Calculated properties

Task: estimate the HSE06 ΔSCF on r²SCAN geometries result for a Zn atom (with a share of the trapped electrons; neighbours O at 2.02, 2.03 and 2.11 Å; nearest metal Zn at 2.51 Å; 1.54 Å from the defect) at an O vacancy (charge 0; the missing O was bonded to 1 Ga and 3 Zn; nearest metals Zn at 1.5 Å, Zn at 1.6 Å, Zn at 1.6 Å, Ga at 2.6 Å and Zn at 3.2 Å) in amorphous gallium zinc oxide with an atomic Ga:Zn ratio of 1:5 (remark: not checked against measurements; a learned potential made the glass).
Answer: XPS chemical shift ΔEb of the Zn 2p level relative to its mean in the defect-free film -0.04 eV